Nb2SiC (P63/mmc) by optB86b-vdW => DOS within ~0.2 eV of EF 0.349 states/eV per atom